Computed values

## ZnCdSe₂ [Cm, No. 8], vanadium substituting for Zn, crystallographic site 2a located at 0.49, 0, 0.48
r2SCAN+rVV10 with HSE06 band edges results
(+/0) charge transition level above the VBM: 1.29 eV
(+/0) charge transition level below the CBM: 0.56 eV